First-principles data

compound  system  theory  remark  ΔE_B(In 1s, initial state) with respect to the pristine-film In average [eV]  initial-state ΔBE(In 1s) vs. the same atom without the defect [eV]
amorphous InGaZnO4  In atom (bonded to 5 O; to 6 O without the defect; 2.42 Å from the defect) at an O vacancy (charge 0; the missing O was bonded to 3 In and 1 Zn; nearest metals In at 1.5 Å, In at 2.0 Å, In at 2.4 Å, Zn at 2.5 Å and Zn at 3.1 Å)  r2SCAN  not checked against measurements; a learned potential made the glass; with the core hole its sign may differ  0.34  0.43